DFT results

CaLa3Pt2Si2 [Pm, #6] / PET-OMAD-S (machine-learned potential) / bulk modulus B_0: 74 GPa
HT-TiPtGe / GGA-PBEsol / bulk modulus B_0: 189 GPa
Li5Sc3 [Cmmm, #65] / HSE12s / bulk modulus B_0: 29 GPa
Ti3Rh2NiGaAl2 [Amm2, #38] / PET-OMat-S (machine-learned potential) / bulk modulus B_0: 147 GPa
Ni6In2N [Fm-3m, #225] / GGA-PBEsol / bulk modulus B_0: 182 GPa
Sc2TiB6 [P6/mmm] / MACE-MPA-0 (machine-learned potential) / bulk modulus B_0: 203 GPa
Hf3TaSb4 [R3, #146] / PET-OMat-S (machine-learned potential) / bulk modulus B_0: 114 GPa
Co6LiZnGa4 [I4/mmm, #139] / GGA-PBEsol / bulk modulus B_0: 175 GPa
Cu4ZnCoPb2Se8 [Amm2, #38] / MACE-MPA-0 (machine-learned potential) / bulk modulus B_0: 48 GPa
RuCo2Al [Fm-3m, #225] / r²SCAN / bulk modulus B_0: 207 GPa
TiMn2Sb [Fm-3m, #225] / r²SCAN (remark: doubtful) / bulk modulus B_0: 100 GPa
Sc2SbAsS6 [Pm, #6] / rVV10 / bulk modulus B_0: 38 GPa
InAl3As2Sb2 [Cm] / GGA-PBEsol / bulk modulus B_0: 58 GPa
MgSc2Ni [P4/mmm, #123] / PET-OMat-S (machine-learned potential) / bulk modulus B_0: 62 GPa
BaLaNO [Pmc21, #26] / GGA-PBEsol / bulk modulus B_0: 56 GPa
ordered BaSe0.4S0.4Te0.2 [Immm, #71] / MACE-MPA-0 (machine-learned potential) / bulk modulus B_0: 39 GPa
ZrPdGe [Pnma, #62] / PET-OMat-S+D3(BJ) (machine-learned potential) / bulk modulus B_0: 158 GPa
ordered Hg0.4Zn0.6Te [R3m, #160] / PET-OMAD-S (machine-learned potential) / bulk modulus B_0: 45 GPa
ordered GeS0.2Se0.6Te0.2 [R3m, #160] / PET-OMat-S (machine-learned potential) / bulk modulus B_0: 34 GPa
IrNiO4 [P2/c, #13] / GGA-PBEsol (remark: doubtful) / bulk modulus B_0: 215 GPa
ordered PbSnS1.5Te0.5 [P-1, #2] / PET-OMAD-S (machine-learned potential) / bulk modulus B_0: 51 GPa
Li3MgW2Pd18 [I4mm, #107] / MACE-MPA-0 (machine-learned potential) / bulk modulus B_0: 130 GPa
Y3AlN [Cmcm, #63] / GGA-PBEsol / bulk modulus B_0: 81 GPa
Ta6Mo5Co [Immm, #71] / EAM (force field) / bulk modulus B_0: 200 GPa
ZrCoNiSn [F-43m] / GGA-PBEsol / bulk modulus B_0: 172 GPa
ordered Ga0.5Al0.5As0.125P0.125Sb0.75 [Cm, #8] / PET-OMAD-S (machine-learned potential) / bulk modulus B_0: 53 GPa
Ge3C [Imm2, #44] / GFN1-xTB (tight binding) / bulk modulus B_0: 98 GPa
LaAu4Ag2 [I4/mmm, #139] / SevenNet-0 (machine-learned potential) / bulk modulus B_0: 98 GPa
Sc2AgAuAl2 [P3, #143] / PET-OMAD-S (machine-learned potential) / bulk modulus B_0: 98 GPa
Sr2AlTe4 [P21/m, #11] / PET-OMAD-S (machine-learned potential) / bulk modulus B_0: 31 GPa
Ba2CdP2 [Cmc21, #36] / PET-OMAD-S (machine-learned potential) / bulk modulus B_0: 40 GPa
Pt4Ni5PdCu2 [I4mm] / GGA-PBEsol / bulk modulus B_0: 227 GPa